Computed values

1. IrO<sub>2</sub> in P4<sub>2</sub>/mnm, vacancy-mediated migration of Si, on Ir's site, paired with a vacancy of Ir: HSE06 on r²SCAN geometries (remark: not checked against measurements; a hybrid on so coarse a k-mesh is unreliable in a metal; activation energies built on it missed their lab check) 3D migration barrier 4.77 eV
2. MoC in P-6m2, Au migration by the vacancy mechanism, on Mo's site, paired with a vacancy of Mo: RPBE on r²SCAN geometries (remark: not checked against measurements; activation energies built on it missed their lab check) migration energy in the (001) plane 3.57 eV, upper bound on the barrier to 3D long-range migration, E<sub>m</sub> 3.85 eV, highest saddle-point energy for solute jumps, relative to the most stable solute–vacancy pair 2.86 eV